DFT results

P6_3mc ZnO with a substitutional Tl_Zn concentration of 5.9×10²⁰ cm⁻³ (1.39% of Zn sites), periodic neutral impurities, r2SCAN lattice of the undoped host, spin-orbit coupling neglected by LAK on r2SCAN geometries (remark: not checked against measurements; its carriers are neither clearly free nor bound) => magnetic moment per dopant 0.85 μB, magnetic moment on Tl 0.22 μB, magnetic moment on Tl's neighbors 0.39 μB
Ta_Hf-doped HfS2 (P-3m1) at 11.1% site fraction, 1.7×10²¹ Ta/cm³, periodically doped bulk layered solid, neutral dopants, cell held at the pristine r2SCAN+rVV10 size and shape, no spin-orbit interaction by TASK on r2SCAN+rVV10 geometries (remark: not checked against measurements; its carriers are neither clearly free nor bound) => magnetic moment per dopant 1 μB, magnetic moment on Ta 0.52 μB, magnetic moment on Ta's neighbors -0.07 μB
bulk AlP (F-43m) in which 3.12% of the aluminum sites are occupied by carbon (impurity density 7.6×10²⁰ cm⁻³), periodic neutral impurities, r2SCAN lattice of the undoped host, spin-orbit coupling neglected by TASK on r2SCAN geometries (remark: not checked against measurements) => magnetic moment per dopant 0.94 μB, magnetic moment on C 0.14 μB, magnetic moment on C's neighbors 0.17 μB
Ce-substituted R3m InGaZnO4 (Ga-site fraction 6.25%, dopant density 7.7×10²⁰ cm⁻³), crystalline, Ga and Zn in distinct layers, ordered neutral dopants, lattice constants fixed at pristine r2SCAN values, SOC neglected by r2SCAN meta-GGA (remark: not checked against measurements; its carriers are neither clearly free nor bound) => magnetic moment per dopant 0.71 μB, magnetic moment on Ce 0.54 μB, magnetic moment on Ce's neighbors -0.04 μB